With ωB97M-V/SMD//B3LYP-D4 with no outer waters, we obtain for aqueous [Zr(C4H4O5)(H2O)5]²⁺ (distorted capped trigonal prismatic, singlet, ligand bound by 1 alcohol O and 1 carboxyl O, protonated at carboxyl O; ligand, in any protonation state: L-malate) a HOMO energy of -10.214 eV, a LUMO energy (may be a diffuse state) of 0.390 eV, a continuum solvation energy of -996.5 kJ/mol and a dipole moment (about the center of mass) of 23.97 D.
With RPBE on rescaled r2SCAN geometries, we obtain for one helium atom introduced into the amorphous Ti37Al27C36 structure (in one cell, at the most stable site, with nearby atoms Ti 1.99, C 2.57, C 2.63 Å away, without zero-point energy) (remark: not checked against measurements; a site's energy may be too low, if the glass itself settled; a cell of the glass isn't fully settled; a most stable site has a host atom moved to another place, and a lower one may have been missed; a learned potential made the glass) a solution energy at the most stable site (per atom, from He gas) of 1.50 eV.
Calculations on an O atom (bonded to 3 Ga; 2.75 Å from the defect) at an O vacancy holding one H (charge +1; as H on metal; the missing O was bonded to 3 Ga; nearest metals Ga at 1.7 Å, Ga at 1.9 Å, Ga at 2.8 Å, Ga at 2.9 Å and Ga at 3.2 Å) in Ga2O3 in the amorphous phase with r²SCAN (remark: not checked against measurements; a learned potential made the glass; without the cell's charged background, about 0.2 eV higher per unit of positive charge; with the core hole its sign may differ) yield an initial-state O 1s binding-energy shift (relative to its element's mean in the defect-free film) of -0.02 eV and an initial-state O 1s binding-energy shift (relative to the same atom without the defect) of 0.11 eV.
With r2SCAN+rVV10, we obtain for the etch step *CoCl + *Cl → CoCl2(g) (the Co is an adatom, and takes Cl from the terrace) on Co(0001) with 4.8 Cl per nm² on its terrace (0.84 nm² cell) (remark: not checked against measurements) a reaction energy (to the adsorbed products, before desorption) of 0.02 eV and a reaction energy (to the adsorbed product in its lowest form found) of -0.18 eV.
Calculations on an O atom (neighbours Ga at 1.83 Å (which has 4 O), Ga at 1.89 Å (5 O), Zn at 1.94 Å (4 O)) in amorphous Ga-Zn-O with Ga:Zn = 2:1 (defect-free, quenched sample 6, 1 eV broadening, energy scale calibrated to ZnO's measured peak) with LAK with a full core hole on r2SCAN geometries (remark: such values missed their lab check; a learned potential made the glass) yield an onset of the O K-edge absorption (where the cross-section reaches 0.25 Mb) of 532.74 eV, a centroid of the O K-edge absorption (over 528 to 548 eV) of 538.71 eV and a peak energy of the O K-edge absorption (the only peak) of 534.4 eV.
With binary-encounter-Bethe (BEB) theory on G0W0 levels//ωB97X-D3(BJ), we obtain for gaseous PdMe (name: methylpalladium) (remark: not checked against measurements) a peak total electron-impact ionization cross section of 11.1 Å² and an electron energy at the peak of the ionization cross section of 72 eV.
Calculations on a bilayer of GaSe-type GaInS2 (S-Ga-In-S from the bottom) midway between AbbA BaaB and AbbA CbbC stacking (sites lettered from the bottom, anions in capitals) with HSE06-D3(BJ) on r2SCAN+rVV10 geometries (remark: not checked against measurements; sensitive to the layer spacing, which this method didn't relax) yield an energy relative to AbbA BaaB stacking of 19.73 meV per unit cell.
With DD-PBE0 on HSE06 geometries, we obtain for Mg on Ti's site next to interstitial H in tetragonal SrTiO3 in I4/mcm (charge 0, spin 1/2, about C1 symmetry, nucleus: Ti with 6 O at 1.85 to 2.08 Å, 2.02 Å from the atom with the most spin) (remark: this charge is never the stable one; some of the distortion may be the host's own) an isotropic ⁴⁷Ti hyperfine coupling a of 3.41 MHz, an axial ⁴⁷Ti hyperfine coupling b (A∥ = a + 2b) of -0.24 MHz, a quadrupole coupling eQVzz/h of ⁴⁷Ti of 13.6 MHz and a net spin on the atom (in its Voronoi cell) of -0.030 electrons.
Calculations on a vacancy–P defect pair (V(C)–P(Si)) in 3C-SiC in F-43m (3C polytype, charge +2, spin 1/2, about C3v symmetry, nucleus: C with 1 P at 1.82 Å and 3 Si at 1.91 Å, 1.82 Å from the atom with the most spin, mean of 3 alike) with r2SCAN on HSE06 geometries yield a net spin on the atom (in its Voronoi cell) of 0.050 electrons.
Calculations on a Li–Fe defect pair (Li(Ga)–Fe(Ga)) in GaN (charge -2, spin 5/2, about Cs symmetry, nucleus: Ga with 4 N at 1.88 to 1.98 Å, 3.15 Å from the atom with the most spin, mean of 2 alike) with r2SCAN on HSE06 geometries yield a quadrupole coupling eQVzz/h of ⁶⁹Ga of -23.3 MHz and a net spin on the atom (in its Voronoi cell) of 0.008 electrons.
With DFT-LDA, we obtain for tetragonal (P42/nmc) HfO2 with La on 6.25% of the cation sites, compensating vacancies on 1.56% of the O sites and uncompensated vacancies on 1.56% of the O sites (stress-free, one quasi-random Hf30La2O62 cell) (remark: the same calculation in r2SCAN+rVV10 missed its lab check; the tetragonal cell is distorted, and is tetragonal only on average) an energy relative to the polar Pca21 phase of 22.5 meV per formula unit.
With r2SCAN+rVV10, we obtain for the etch step (*Ge)(*GeH)2GeCl + HF(g) → (*Ge)(*GeH)GeClF + *GeH2 (HF breaking the Ge-Ge chain bond) on (110)-oriented germanium in which every top surface atom carries one H atom (1.36 nm² cell) (remark: not checked against measurements) an adsorption energy before reaction (negative if bound) of -0.32 eV, a reaction energy (from the separated reactants to the product) of 0.90 eV and a reaction energy (from the separated reactants to the product, at the best site found) of 0.81 eV.
With LAK ΔSCF on r2SCAN geometries, we obtain for an O atom (neighbours Ga at 1.78 Å (which has 4 O), Zn at 1.95 Å (5 O), Zn at 1.97 Å (4 O); 3.54 Å from the defect) at an O vacancy (charge 0; the missing O was bonded to 3 Ga and 1 Zn; nearest metals Ga at 1.6 Å, Ga at 1.8 Å, Ga at 2.1 Å, Zn at 2.7 Å and Ga at 3.5 Å) in amorphous Ga-Zn-O with Ga:Zn = 5:1 (remark: not checked against measurements; a learned potential made the glass) a core-level O 1s binding-energy shift (relative to its element's mean in the defect-free film) of -0.88 eV.
With rev-vdW-DF2, we obtain for the band of the bend of CH bonded to two C and Ru (mixed with the C-C stretch of CH bonded to two C and Ru; the 2nd highest in wavenumber of 5 such; 2 modes per cell) at the reacting site after the step O-H* + RuCp2 → O-Ru(C5H5)* + CpH on hydroxylated alpha-Al2O3 (0001) carrying 15.3 × 10¹⁴ bridging OH/cm² (1.4 nm² cell) (remark: such values missed their lab check in r2SCAN+rVV10; the product may have lower forms) a harmonic wavenumber (intensity-weighted mean) of 1023 cm-1.
With HSE, we obtain for a F–C defect pair (F(i)–C(Si)) in alpha-quartz SiO2 in P3_221 (net spin 1 μB at charge -2 and 0 μB at charge -3) (remark: it has rearranged away from the named sites; the pair isn't bound at some charges; an unsure charge correction) a transition level above valence band (-2/-3) of 7.10 eV and a transition level below conduction band (-2/-3) of 0.72 eV.
With HSE, we obtain for a vacancy–Mg defect pair (V(P)–Mg(In)) in InP (charge +1, spin 1/2, about C3v symmetry, nucleus: In with 4 P at 2.55 to 2.59 Å, 4.03 Å from the atom with the most spin, mean of 3 alike) (remark: this charge is never the stable one) a net spin on the atom (in its Voronoi cell) of 0.006 electrons, a net s spin on the atom (in its PAW sphere) of 0.001 electrons, a net p spin on the atom (in its PAW sphere) of 0.004 electrons and a net d spin on the atom (in its PAW sphere) of 0.002 electrons.
With LAK on r2SCAN geometries, we obtain for BAs (F-43m) with 6.25% of the B atoms replaced by Ge (2.3×10²¹ cm⁻³) (periodic array of neutral dopants, at the undoped r2SCAN lattice, no spin-orbit coupling) (remark: not checked against measurements; the Fermi level is uncertain) a Fermi level above the conduction band edge of 0.434 eV.
Calculations on the aqueous cleavage of the Si-Si bond of SiH(NH2)2-SiH3 (a cluster model of silicon-rich nitride) by water (3 further explicit waters, in pure water, associative path) with r2SCAN-D4/SMD//B3LYP-D4 (remark: this method missed its lab check) yield a Gibbs energy barrier at 25 °C (largest rise from the reactants or any minimum reached first) of 58.0 kJ/mol and a log10 of the Eyring rate per bond in s⁻¹ (25 °C, in pure water) of 2.6.
Calculations on TaN in P-6m2 (WC-type structure, in shear on (11-20) along [0001], other stresses relaxed) with r²SCAN (remark: past the first instability in r2SCAN) yield a distance between the Ta-N neighbours that the load stretches most (at 17.5% shear strain) of 2.443 Å, a distance between the Ta-N neighbours that the load stretches most (at 21% shear strain) of 2.495 Å, a distance between the Ta-N neighbours that the load stretches most (at 24.5% shear strain) of 2.549 Å and a distance between the Ta-N neighbours that the load stretches most (at 28% shear strain) of 2.603 Å.
Calculations on vacancy-mediated migration of Sb in WC in P-6m2 (on C's site, paired with a vacancy of C, rich limits set by the pure elements or spontaneous vacancies, ignoring other compounds) with optB86b-vdW on r2SCAN geometries (remark: the same calculation in r2SCAN missed its lab check; diffusion in real samples may be far faster) yield an activation energy of diffusion with equilibrium vacancies (W-rich) of 5.85 eV and an activation energy of diffusion with equilibrium vacancies (C-rich) of 6.34 eV.
Calculations on the reactant complex of the gas-phase oxidative addition RhCl(CO) + Cl2 → RhCl3(CO) (triplet) with ωB97X-D3(BJ) yield a Cl-Cl distance (bond that the reaction breaks) of 1.99 Å, a Cl-Cl Mayer bond order (bond that the reaction breaks) of 1.06, a Rh-Cl distance (shorter bond that the reaction forms) of 2.64 Å, a Rh-Cl Mayer bond order (shorter bond that the reaction forms) of 0.27, a Rh-Cl distance (longer bond that the reaction forms) of 3.93 Å and a Rh-Cl Mayer bond order (longer bond that the reaction forms) of 0.03.
Calculations on the gas-phase protolysis MoO2F2 + H2O2 → MoO2(OOH)F + HF with transition-state theory with Eckart tunneling on r2SCAN-D4//ωB97X-D3(BJ) (remark: the same calculation in ωB97M-V missed its lab check on rates) yield a log10 of the rate constant in cm³ molecule⁻¹ s⁻¹ (100 °C, high-pressure limit) of -16.3, a log10 of the rate constant in cm³ molecule⁻¹ s⁻¹ (200 °C, high-pressure limit) of -15.9, a log10 of the rate constant in cm³ molecule⁻¹ s⁻¹ (300 °C, high-pressure limit) of -15.6 and a log10 of the rate constant in cm³ molecule⁻¹ s⁻¹ (400 °C, high-pressure limit) of -15.4.
With HSE, we obtain for interstitial H (charge 0; as H on metal; nearest metals Zn at 1.7 Å, In at 2.0 Å, Zn at 2.3 Å, In at 2.8 Å and In at 2.9 Å) in amorphous In-Zn oxide (In:Zn = 1:2) (remark: not checked against measurements; a learned potential made the glass; the structure isn't a minimum in HSE06) an energy relative to the mean of the two neighbouring charge states (positive if this form is never stable, counting only the hydride at -1) of 2.09 eV.
With r²SCAN, we obtain for one monolayer of Ge2STe in the SnS structure type, oriented with Ge,S above and Ge,Te below (in a form with the polar displacement along the diagonal, on its own relaxed lattice) (remark: not checked against measurements; the gap closes away from the polar form, so it's sensitive to the k-mesh) an energy relative to the polar form of 97.31 meV per 4-atom cell.
Calculations on the reaction Ir(C2H4)2(Cp)* → Ir(C2H4)(Cp)* + C2H4* on Ir(211) with RPBE//rev-vdW-DF2 (remark: this method puts whole depositions too far uphill; an adsorbate's ring lies on the surface, and has nearly left its metal) yield a reaction energy (each species adsorbed separately) of -0.68 eV.
With HISS, we obtain for a vacancy–Al defect pair (V(In)–Al(Zn)) in InGaZnO4 in P2/m (with its cations ordered, on the In site with 6 O neighbours at a mean 2.19 Å, net spin 2 μB at charge 0 and 1 μB at charge -1) (remark: one charge is never the lowest (negative U); the same atoms are lower as another defect; the spin is unsure; from an extrapolated curve; such barriers missed their lab check, and real ones can be far lower) a classical capture barrier from the configuration-coordinate curves (electron capture at charge 0) of 0.22 eV.
Calculations on MgZnO2:Ge (space group Pmc2₁) with Ge substituting 6.25% of Zn, [Ge_Zn] = 1.3×10²¹ cm⁻³ (ordered alloy, periodic array of neutral dopants, at the undoped r2SCAN lattice, site symmetry m, no spin-orbit coupling) with LAK on r2SCAN geometries (remark: not checked against measurements; another form is close in energy, and other methods may prefer it; one dopant per cell can't show mixed charge states) yield a number of free carriers per dopant in the host's bands of 0.00.
With r2SCAN with half a core hole, we obtain for an O atom (neighbours Ga at 1.83 Å (which has 4 O), Ga at 1.86 Å (4 O), In at 2.15 Å (6 O)) in amorphous In-Ga-O with In:Ga = 1:5 (defect-free, quenched sample 6, 1 eV broadening, energy scale calibrated to ZnO's measured peak) (remark: such values missed their lab check; a learned potential made the glass) an onset of the O K-edge absorption (where the cross-section reaches 0.25 Mb) of 532.79 eV, a centroid of the O K-edge absorption (over 528 to 548 eV) of 539.20 eV, a peak energy of the O K-edge absorption (1st of 3 peaks) of 535.0 eV, a peak energy of the O K-edge absorption (2nd of 3 peaks) of 538.5 eV and a peak energy of the O K-edge absorption (3rd of 3 peaks) of 540.5 eV.
Calculations on an O atom (bonded to 3 In at 2.10 to 2.18 Å) in In-Ga-Zn oxide (amorphous, 2:1:2 metal atomic ratio) (defect-free, quenched sample 5) with r2SCAN with semicore states (remark: such values missed their lab check; a learned potential made the glass) yield a quadrupole coupling C_Q of ¹⁷O of 3.98 MHz.
With RPBE on rescaled r2SCAN geometries, we obtain for cleavage through a sheet of Te on Ru sites in the (0001) plane of Ru in P63/mmc (3.95 Te per nm² or 1 per 4 primitive cells of the plane, neutral cell, cut between atomic planes 2.13 Å apart) (remark: not checked against measurements) a relaxed work of separation (both faces together) of 3.17 J/m².
With HSE06 ΔSCF on r2SCAN+rVV10 geometries, we obtain for a C atom (in C12H33HfN4; bonded to 3 H and N; C-N 1.46 Å; one of 3 alike) of reacted Hf(NEtMe)4 (turned into C12H33HfN4 (with H from the slab, on Hf and O)) on hydroxylated monoclinic HfO2(-111) slab carrying 2.3 terminal OH groups, 2.3 bridging OH groups and 2.3 H2O molecules per square nanometer of surface (coverage 0.76 per nm²) (remark: its lab check passed, but had no case like this; other products may be lower) a core-level C 1s binding energy (from the vacuum level of the adsorbate-free surface, calibrated to one measured line) of 290.20 eV.
With optB88-vdW//rev-vdW-DF2, we obtain for the reaction Rh(EtCp)(cod)* → Rh(cyclo[CH2CH2CHCHCH2CHCHCH])(EtCp)* + H* on Rh(111) precovered with 7.6 O per nm² (1.57 nm² cell, cod: 1,5-cyclooctadiene) (remark: the same calculation in rev-vdW-DF2 missed its lab check on clean surfaces' barriers; the layer has a lower arrangement that the search missed; the layer rearranges into a higher form than its reference, and a lower one may exist; the search may have missed a lower arrangement of the layer; any barrier to entering the layer is left out) an energy of the transition state relative to the gas-phase reactant of -0.57 eV.